DFT results

F₂SSc₂Se (space group P4mm, no. 99), SL with (m, n) = (1, 1) | TASK | hole mass (harmonic mean over directions) 0.521 m_e
GeMgSb₂ (space group I4̄2d, no. 122) | DFT-HSE06 | hole mass (harmonic mean over directions) 0.140 m_e
scheelite-type strontium molybdate(VI) (space group I4₁/a, no. 88) | DFT-r2SCAN | hole mass (harmonic mean over directions) 2.533 m_e
scheelite-type barium tungsten oxide | DFT-PBEsol (remark: doubtful) | hole mass (harmonic mean over directions) 2.914 m_e
zircon-type ZrSiO₄ | DFT-PBEsol | hole mass (harmonic mean over directions) 2.369 m_e
CaIrO3-type magnesium metasilicate | DFT-r2SCAN (remark: doubtful) | hole mass (harmonic mean over directions) 1.126 m_e
GeO₃Zr (space group R3m, no. 160) | DFT-r2SCAN | hole mass (harmonic mean over directions) 1.552 m_e
Ba₂MoO₈W (space group I4̄, no. 82), SL with (m, n) = (1, 1) | BLYP+U (remark: doubtful) | hole mass (harmonic mean over directions) 3.416 m_e